First-principles data

first transition state in the aqueous oxidation of the Si-H bond of Si(OSiH3)2(SiH3)-H (a cluster model of silicon's native oxide) by peracetic acid with HF, 3 further explicit waters, etchant at 1 mol/L, its parts already together, multistep oxidation; at this point: Si-O forms and H transfer / B3LYP-D4/C-PCM / distance between the central Si and the leaving H 1.483 angstrom / absolute value of the imaginary frequency 366 1/cm / r(Si–O, forming) 2.150 angstrom / ∠(incoming group···central atom–leaving group) 74 degrees
the gas-phase protolysis SiHCl3 + HBr → SiBrCl3 + H2 / ωB97X-D3(BJ) / reacting Si-H bond length in reactant 1 1.47 angstrom / Si-H Mayer BO (reacting bond, reactant 1) 0.94 / first reactant's Hirshfeld charge on silicon 0.35 e / R_H–Br (reacting bond in reactant 2) 1.42 angstrom / Mayer bond order of the reacting H-Br bond in the second reactant 0.99
second transition state in the aqueous cleavage of the Si-H bond of SiH(SiH3)(OH)-H (a cluster model of silicon) by HF2⁻, 3 further explicit waters, etchant at 1 mol/L, associative path; at this point: Si-H breaks and H transfer / B3LYP-D4/C-PCM / distance between the central Si and the leaving H 1.800 angstrom / absolute value of the imaginary frequency 425 1/cm
second intermediate in the aqueous oxidation of the Si-H bond of SiF3-H by ClO⁻, 3 further explicit waters, etchant at 1 mol/L, multistep oxidation; at this point: adduct / B3LYP-D4/C-PCM / distance between the central Si and the leaving H 1.486 angstrom
first transition state in the aqueous oxidation of the Si-H bond of Si(OSiH3)(SiH3)2-H (a cluster model of silicon's native oxide) by H2O2 with HCl, 3 further explicit waters, etchant at 1 mol/L, its parts already together, multistep oxidation; at this point: Si-O forms and 2 H transfers / B3LYP-D4/C-PCM / distance between the central Si and the leaving H 1.498 angstrom / absolute value of the imaginary frequency 181 1/cm / r(Si–O, forming) 1.969 angstrom / ∠(incoming group···central atom–leaving group) 79 degrees